compound & system & method & remark & initial-state O 1s binding-energy shift (relative to its element's mean in the defect-free film) [eV] & initial-state O 1s binding-energy shift (relative to the same atom without the defect) [eV] \\
\hline
am-InGaZnO₄ & O atom (bonded to 1 In and 2 Ga; 3.19 Å from the defect) at an O vacancy holding one H (charge +1; as H on metal; the missing O was bonded to 2 In and 2 Zn; nearest metals In at 2.0 Å, Zn at 2.2 Å, Zn at 2.2 Å, In at 2.6 Å and Zn at 3.2 Å) & r2SCAN & not checked against measurements; a learned potential made the glass; without the cell's charged background, about 0.2 eV higher per unit of positive charge; with the core hole its sign may differ & -0.10 & 0.17 \\
In-Ga-Zn oxide (amorphous, 2:1:1 metal atomic ratio) & O atom (bonded to 1 Ga and 3 Zn; 3.44 Å from the defect) at interstitial H (charge -1; as a hydroxyl; nearest metals Ga at 2.4 Å, In at 2.7 Å, In at 2.9 Å, Zn at 2.9 Å and In at 3.1 Å) & r2SCAN & not checked against measurements; a learned potential made the glass; the structure isn't a minimum in HSE06; it may ionize in a larger cell; metals trap two of the electrons, and in HSE06 such forms are almost never as stable as charge +1; includes a lasting rearrangement of the glass; without the cell's charged background, about 0.2 eV higher per unit of positive charge; with the core hole its sign may differ & 0.26 & -0.23 \\
In-Ga-Zn oxide (amorphous, 1:3:6 metal atomic ratio) & O atom (bonded to 1 In, 1 Ga and 1 Zn; 2.72 Å from the defect) at interstitial H (charge -1; as H on metal; nearest metals Ga at 1.7 Å, Zn at 1.8 Å, Ga at 2.2 Å, Ga at 2.6 Å and In at 3.5 Å) & r2SCAN & not checked against measurements; a learned potential made the glass; usually not the lowest form at this charge; without the cell's charged background, about 0.2 eV higher per unit of positive charge; with the core hole its sign may differ & -0.31 & -0.07 \\
am-Ga₂O₃ & O atom (bonded to 3 Ga; 2.97 Å from the defect) at an O vacancy holding one H (charge -1; as H on metal; the missing O was bonded to 3 Ga; nearest metals Ga at 1.6 Å, Ga at 1.6 Å, Ga at 2.1 Å, Ga at 3.3 Å and Ga at 3.4 Å) & r2SCAN & not checked against measurements; a learned potential made the glass; metals trap two of the electrons, and in HSE06 such forms are almost never as stable as charge +1; without the cell's charged background, about 0.2 eV higher per unit of positive charge; with the core hole its sign may differ & -0.05 & -0.13 \\
In-Ga-Zn oxide (amorphous, 5:1:6 metal atomic ratio) & O atom (bonded to 1 Ga and 3 Zn; 3.35 Å from the defect) at an O vacancy holding one H (charge -1; as H on metal; the missing O was bonded to 2 In and 2 Zn; nearest metals Zn at 2.0 Å, Zn at 2.1 Å, In at 2.1 Å, In at 2.3 Å and In at 3.7 Å) & r2SCAN & not checked against measurements; a learned potential made the glass; metals trap two of the electrons, and in HSE06 such forms are almost never as stable as charge +1; includes a lasting rearrangement of the glass; without the cell's charged background, about 0.2 eV higher per unit of positive charge; with the core hole its sign may differ & 0.25 & 0.10 \\
amorphous In-Ga-O with In:Ga = 1:1 & O atom (neighbours Ga at 1.97 Å (which has 3 O), Ga at 1.98 Å (6 O), In at 2.08 Å (5 O), Ga at 2.28 Å (5 O); 2.54 Å from the defect) at an O vacancy holding two H (charge 0; as two H on metals; the missing O was bonded to 1 In and 2 Ga; nearest metals Ga at 1.9 Å, Ga at 2.0 Å, In at 2.2 Å, In at 3.5 Å and Ga at 3.7 Å) & r2SCAN & not checked against measurements; a learned potential made the glass; with the core hole its sign may differ & 0.45 & 0.17 \\
amorphous In-Ga-Zn oxide (In:Ga:Zn = 5:1:3) & O atom (bonded to 3 In and 1 Zn; 3.27 Å from the defect) at interstitial H (charge -1; as H on metal; nearest metals Zn at 1.7 Å, In at 2.0 Å, In at 3.0 Å, Zn at 3.1 Å and In at 3.5 Å) & r2SCAN & not checked against measurements; a learned potential made the glass; usually not the lowest form at this charge; without the cell's charged background, about 0.2 eV higher per unit of positive charge; with the core hole its sign may differ & -0.47 & -0.09 \\
In-Ga-Zn oxide (amorphous, 1:3:2 metal atomic ratio) & O atom (bonded to 3 Ga; 3.34 Å from the defect) at an O vacancy (charge +2; the missing O was bonded to 1 In, 1 Ga and 1 Zn; nearest metals Zn at 2.4 Å, In at 2.9 Å, Ga at 3.2 Å, Ga at 3.3 Å and Ga at 3.4 Å) & r2SCAN & not checked against measurements; a learned potential made the glass; without the cell's charged background, about 0.2 eV higher per unit of positive charge; with the core hole its sign may differ & 0.11 & -0.22 \\
amorphous In-Ga-Zn oxide (In:Ga:Zn = 3:2:1) & O atom (bonded to 2 In and 2 Zn; 3.39 Å from the defect) at an O vacancy holding one H (charge -1; as H on metal; the missing O was bonded to 2 In, 1 Ga and 1 Zn; nearest metals Ga at 2.1 Å, In at 2.1 Å, Zn at 2.4 Å, In at 2.5 Å and In at 3.6 Å) & r2SCAN & not checked against measurements; a learned potential made the glass; metals trap two of the electrons, and in HSE06 such forms are almost never as stable as charge +1; includes a lasting rearrangement of the glass; without the cell's charged background, about 0.2 eV higher per unit of positive charge; with the core hole its sign may differ & -0.03 & -0.39 \\
amorphous Ga-Zn oxide (Ga:Zn = 1:5) & O atom (bonded to 1 Ga and 2 Zn; 3.10 Å from the defect) at an O vacancy (charge 0; the missing O was bonded to 1 Ga and 2 Zn; nearest metals Ga at 1.6 Å, Zn at 1.7 Å, Zn at 2.4 Å, Zn at 2.8 Å and Zn at 2.8 Å) & r2SCAN & not checked against measurements; a learned potential made the glass; with the core hole its sign may differ & -0.29 & 0.23 \\
amorphous In-Ga-O with In:Ga = 3:1 & O atom (neighbours Ga at 1.82 Å (which has 4 O), In at 2.08 Å (5 O), In at 2.13 Å (5 O); 2.39 Å from the defect) at an O vacancy (charge +2; the missing O was bonded to 4 In; nearest metals In at 2.4 Å, In at 2.5 Å, In at 2.6 Å, In at 3.1 Å and In at 3.2 Å) & r2SCAN & not checked against measurements; a learned potential made the glass; includes a lasting rearrangement of the glass; without the cell's charged background, about 0.2 eV higher per unit of positive charge; with the core hole its sign may differ & 0.26 & 0.43 \\
In-Ga-Zn oxide (amorphous, 2:1:2 metal atomic ratio) & O atom (bonded to 2 Ga and 1 Zn; 2.86 Å from the defect) at an O vacancy holding one H (charge -1; as H on metal; the missing O was bonded to 1 In, 1 Ga and 2 Zn; nearest metals Ga at 1.5 Å, In at 1.9 Å, Zn at 2.2 Å, In at 3.0 Å and In at 3.6 Å) & r2SCAN & not checked against measurements; a learned potential made the glass; metals trap two of the electrons, and in HSE06 such forms are almost never as stable as charge +1; without the cell's charged background, about 0.2 eV higher per unit of positive charge; with the core hole its sign may differ & 0.43 & 0.01 \\
In-Ga-Zn oxide (amorphous, 1:1:2 metal atomic ratio) & O atom (bonded to 2 In and 2 Zn; 3.62 Å from the defect) at an O vacancy holding two H (charge +2; as one H on metal and a hydroxyl; the missing O was bonded to 3 In and 1 Zn; nearest metals Zn at 1.9 Å, In at 2.0 Å, In at 2.3 Å, In at 2.9 Å and Zn at 3.7 Å) & r2SCAN & not checked against measurements; a learned potential made the glass; without the cell's charged background, about 0.2 eV higher per unit of positive charge; with the core hole its sign may differ & 0.47 & 0.48 \\
amorphous In-Ga-Zn oxide (In:Ga:Zn = 2:3:1) & O atom (bonded to 3 In and 1 Zn; 2.96 Å from the defect) at an O vacancy holding one H (charge +1; as H on metal; the missing O was bonded to 1 In and 2 Ga; nearest metals Ga at 2.0 Å, In at 2.0 Å, Ga at 2.4 Å, Ga at 3.5 Å and Zn at 3.5 Å) & r2SCAN & not checked against measurements; a learned potential made the glass; without the cell's charged background, about 0.2 eV higher per unit of positive charge; with the core hole its sign may differ & 0.62 & 0.05 \\
In-Ga-Zn oxide (amorphous, 1:1:4 metal atomic ratio) & O atom (bonded to 1 In and 3 Zn; 3.32 Å from the defect) at interstitial H (charge -1; as a hydroxyl; nearest metals Zn at 2.2 Å, Zn at 2.7 Å, In at 2.7 Å, Zn at 2.7 Å and Zn at 2.8 Å) & r2SCAN & not checked against measurements; a learned potential made the glass; it may ionize in a larger cell; metals trap two of the electrons, and in HSE06 such forms are almost never as stable as charge +1; without the cell's charged background, about 0.2 eV higher per unit of positive charge; with the core hole its sign may differ & -0.06 & 0.10 \\
amorphous In-Ga-Zn oxide (In:Ga:Zn = 2:2:1) & O atom (bonded to 2 In and 1 Ga; 3.66 Å from the defect) at interstitial H (charge -1; as H on metal; nearest metals In at 1.9 Å, In at 2.0 Å, Ga at 2.6 Å, Ga at 3.1 Å and In at 3.1 Å) & r2SCAN & not checked against measurements; a learned potential made the glass; usually not the lowest form at this charge; without the cell's charged background, about 0.2 eV higher per unit of positive charge; with the core hole its sign may differ & -0.39 & -0.17 \\